compound, space group, functional, volume [Å³/atom]
monoclinic K3NpSe6Sn2, "C2/m, #12", r2SCAN+rVV10, 29
orthorhombic Cl6KRuTl2, "Pmmn, #59", r2SCAN+rVV10, 29
Na5PS4Cl2, Amm2, r²SCAN, 24
rhombohedral PSnY2, "R-3m, #166", r2SCAN+rVV10, 26
C13H10BrNO, P21, r2SCAN+rVV10, 10
C14H18O8, P21, r2SCAN+rVV10, 9
tetragonal NiRuSc6, "I4/mmm, #139", r²SCAN, 21
CuMn3O8, R-3m, r2SCAN+U, 11
hexagonal GaInMg4Pd2, "P-6m2, #187", r²SCAN, 19
tetragonal Mg2Rh5Si2Zn, "P4/mbm, #127", r²SCAN, 14
CaLaPd6, P-6m2, r²SCAN, 18
trigonal Ag2Ca3Sn, "P-3m1, #164", r²SCAN, 26
CaCd3I8, R-3m, r2SCAN+rVV10, 37
hexagonal C2Hf4SbSi, "P-6m2, #187", r²SCAN, 16
trigonal MgO6PaPu, "P-31c, #163", r²SCAN, 13
triclinic Li4MnNbO12W2, "P1, #1", r2SCAN+U, 10
tetragonal Al2BiLa5, "I4/mcm, #140", r²SCAN, 32
RaEuHfZrO6, F-43m, r²SCAN, 15
orthorhombic Mg3Rh5, "Cmmm, #65", r²SCAN, 14
orthorhombic NbS8TaW2, "Pmm2, #25", r2SCAN+rVV10, 19
tetragonal Pt12Si5, "I4/m, #87", r²SCAN, 15
rhombohedral LaNaS2, "R-3m, #166", r2SCAN+rVV10, 25
Mg14AlSi, P-6m2, r²SCAN, 21
hexagonal CoNb3Se6, "P6_322, #182", r²SCAN, 20
triclinic Br8Ge2MnSn, "P-1, #2", r2SCAN+U+rVV10, 31
tetragonal Al4La2PtZn3, "P-4m2, #115", r²SCAN, 20
tetragonal As2LaNiRu, "P4/nmm, #129", r²SCAN, 18
Pm2TbYN4, P2/m, r²SCAN, 16
triclinic Cu5Mn2O10, "P-1, #2", r2SCAN+U, 12
NaCuRhCl6, C2/c, r2SCAN+U, 22
cubic BiCaHgNa, "F-43m, #216", r2SCAN+rVV10, 27
monoclinic CsGeRbSe3, "C2/m, #12", r2SCAN+rVV10, 35